Calculated properties

With PBE0-D3(BJ), we obtain for gaseous AsH2(CF3) a distance from the central As to the ligand H atom of 1.517 Å, a distance from the central As to the ligand C atom of 2.006 Å, an intrinsic atomic orbital (IAO) charge of the central As atom of 0.19 e and an atoms-in-molecules (AIM) charge of the central As atom of 0.88 e.